Simulation summary

When a lone Ta adatom at a step of Cu(100) whose edge runs along a close-packed row is calculated with DFT (PBEsol) (remark: the same calculation in r2SCAN+rVV10 missed its lab check on metal adatoms; the adatom is metastable, as it's lower once it enters or rearranges the surface; functionals disagree on its spin), the E$_{ads}$(step foot) relative to the gas-phase atom (negative = exothermic) is -6.133 eV.

We ran r²SCAN+rVV10 on a single tungsten adatom at an A-type step, with its square microfacet, on Pd(111) (remark: this method missed its lab check on metal adatoms; the adatom is metastable, as it's lower once it enters or rearranges the surface; the slab's magnetism may be an artefact) and found that its E$_{ads}$(step foot) relative to the gas-phase atom (negative = exothermic) is -6.935 eV.

When a lone Pd adatom at a step of Pt(100) whose edge runs along a close-packed row is calculated with r²SCAN+rVV10 (remark: this method missed its lab check on metal adatoms; the program warned about an electronic state), the E$_{ads}$(step foot) relative to the gas-phase atom (negative = exothermic) is -4.439 eV.

When a lone Fe adatom at a step of Ir(100) whose edge runs along a close-packed row is calculated with DFT (PBEsol) (remark: the same calculation in r2SCAN+rVV10 missed its lab check on metal adatoms), the E$_{ads}$(step foot) relative to the gas-phase atom (negative = exothermic) is -6.157 eV.

When a single palladium adatom at an A-type step, with its square microfacet, on Hf(0001) is calculated with RPBE (remark: the same calculation in r2SCAN+rVV10 missed its lab check on metal adatoms; the slab's magnetism may be an artefact), the E$_{ads}$(step foot) relative to the gas-phase atom (negative = exothermic) is -4.863 eV.